DFT results

compound & method & remark & result \\
\hline
film of GaBO₃(101̄4) [R3̄c] on TiO₂(100) [P4₂/mnm] & r²SCAN+rVV10 with HSE06 band edges & - & valence offset (film less substrate) -0.745 eV; conduction offset (film less substrate) 2.19 eV \\
Hg₀.₁₈₇₅Zn₀.₆₈₇₅Cd₀.₁₂₅Te–InAs₀.₂₅P₀.₄₃₇₅Sb₀.₃₁₂₅ heterointerface grown on CdSe₀.₇₅Te₀.₂₅(110) & HSE06 with spin–orbit coupling & this method failed a lab check: barrier for electrons & electron barrier from the first layer into the second -0.924 eV \\
film of MgBe₂N₂(101̄1) [P3̄m1] on BaSnO₃(100) [Pm3̄m] & r²SCAN+rVV10 with HSE06 band edges & - & valence offset (film less substrate) 2.13 eV; conduction offset (film less substrate) 4.98 eV \\
Nb(110) [Im3̄m]/Si₂N₂O(110) [Cmc2₁] stack & r²SCAN+rVV10 & - & shortest distance across 2.16 Å; interface dipole 0.250 eV \\
MgAg(110) [Pm3̄m]/Hf₅Te₄(100) [I4/m] stack & r²SCAN+rVV10 & - & work of separation 0.749 J/m²; shortest distance across 2.74 Å; contact potential 0.665 eV \\
a-HfO₂ with a La₃Co overlayer & r2SCAN & a learned potential made the glass & work function of the parted electrode 2.67 eV \\
TaVO₅(010) [Pnma]/Cu₂ZnSiS₄(010) [Pmn2₁] stack & r²SCAN+rVV10 & - & work of separation 0.440 J/m²; shortest distance across 1.70 Å; interface dipole 1.00 eV \\
Sr₂Ge(100) [Pnma]/Sr₂Si(100) [Pnma] stack, fit 2 & r²SCAN+rVV10 & - & work of separation 1.44 J/m²; shortest distance across 3.23 Å; interface dipole 0.0426 eV \\